DFT results

## calcium zinc titanium oxide CaZnTi2O6 (space group P42mc, No. 105)
DFT-r2SCAN results
magnetic moment per atom: 0.0 μB/atom

## CuBe3 (space group P63/mmc)
DFT-r2SCAN results
magnetic moment per atom: 0.0 μB/atom

## strontium ruthenium rhodium phosphide Sr3RuRh5P6 (space group C2, No. 5)
DFT-r2SCAN results
magnetic moment per atom: 0.0 μB/atom

## CaAgBr3 (space group R3c)
r2SCAN+rVV10 results
magnetic moment per atom: 0.0 μB/atom

## Nb2AlB3 (space group P6/mmm)
DFT (LDA) results
magnetic moment per atom: 0.0 μB/atom

## Cs3LiGa8 (space group I-4m2)
DFT-r2SCAN results
magnetic moment per atom: 0.0 μB/atom

## barium antimonide Ba5Sb4 (space group Cmce, No. 64)
r2SCAN+rVV10 results
magnetic moment per atom: 0.0 μB/atom

## potassium lanthanum niobium oxide KLaNb4O12 (space group Pm, No. 6)
DFT-r2SCAN results
magnetic moment per atom: 0.0 μB/atom

## ScGaOBr2 (space group Cmcm, No. 63)
r2SCAN+rVV10 results
magnetic moment per atom: 0.0 μB/atom

## LiBi2 (space group I4/mmm)
r2SCAN+rVV10 results
magnetic moment per atom: 0.0 μB/atom

## SiHF (space group Pnma, No. 62)
r2SCAN+rVV10 results
magnetic moment per atom: 0.0 μB/atom

## trigonal GST-124
r2SCAN+D4 results
magnetic moment per atom: 0.0 μB/atom

## BiPoI (space group P-3m1, No. 164)
r2SCAN+rVV10 results
magnetic moment per atom: 0.0 μB/atom

## Si10N13 (space group P-6, No. 174)
r2SCAN+rVV10 results
magnetic moment per atom: 0.0 μB/atom

## Rb2I6BrCl (space group P-1, No. 2)
r2SCAN+rVV10 results
magnetic moment per atom: 0.0 μB/atom

## thorium ruthenium silicide ThRuSi2 (space group Cmcm, No. 63)
DFT-PBEsol results
magnetic moment per atom: 0.0 μB/atom

## Li2Tl2SiTe4 (space group Ibam, No. 72)
r2SCAN+rVV10 results
magnetic moment per atom: 0.0 μB/atom

## Li2MgGa intermetallic (space group F-43m, No. 216)
DFT-r2SCAN results
magnetic moment per atom: 0.0 μB/atom

## Hf5AlPb2 intermetallic (space group I4/mcm, No. 140)
r2SCAN+rVV10 results
magnetic moment per atom: 0.0 μB/atom

## CaIn4I4Br2 (space group P4/mnc)
r2SCAN+rVV10 results
magnetic moment per atom: 0.0 μB/atom

## AlGeVO6 (space group C2, No. 5)
DFT-r2SCAN results
magnetic moment per atom: 0.0 μB/atom

## Hf2NCl2 (space group P-3m1, No. 164)
DFT-PBEsol results
magnetic moment per atom: 0.0 μB/atom

## platinum zinc germanide PtZnGe (space group P4/nmm, No. 129)
DFT-r2SCAN results
magnetic moment per atom: 0.0 μB/atom

## HfNb3Ga2C2 (space group P3m1)
DFT-r2SCAN results
magnetic moment per atom: 0.0 μB/atom

## hafnium nickel antimonide Hf3Ni3Sb4 (space group I-43d, No. 220)
DFT-r2SCAN results
magnetic moment per atom: 0.0 μB/atom

## lead mercury iodide PbHgI4 (space group C2/m, No. 12)
rev-vdW-DF2 results
magnetic moment per atom: 0.0 μB/atom

## Hf2GaSbPo2 (space group P-4m2)
r2SCAN+rVV10 results
magnetic moment per atom: 0.0 μB/atom

## TiNF (space group I41md)
r2SCAN+D4 results
magnetic moment per atom: 0.0 μB/atom

## antiperovskite Ni3GaC
DFT-r2SCAN results
magnetic moment per atom: 0.0 μB/atom

## strontium copper nitride SrCuN (space group Cmcm, No. 63)
r2SCAN+rVV10 results
magnetic moment per atom: 0.0 μB/atom

## silver mercury gallium telluride Ag2HgGa2Te5 (space group Cm, No. 8)
HSE06+D3 results
magnetic moment per atom: 0.0 μB/atom

## AuTlPb intermetallic (space group Fmmm, No. 69)
DFT-r2SCAN results
magnetic moment per atom: 0.0 μB/atom